Computed values

Crystal & Case & Method & Remark & Enthalpy relative to the separated reactants at 298 K [kJ/mol] \\
\hline
product complex of the vapor-phase ligand redistribution BCl$_3$ + AlI$_3$ → BCl$_2$I + AlClI$_2$ & singlet & ωB97M-V//ωB97X-D3(BJ) & not checked against measurements & -15.1 \\
the reactant complex of the gas-phase ligand exchange Ni(acac)2 + BH3 → NiH(acac) + BH2OC(CH3)(CHC(CH3)(O)) & triplet; acac: acetylacetonate & ωB97M-V//ωB97X-D3(BJ) & not checked against measurements; a ground state's spin is unsure & -100.0 \\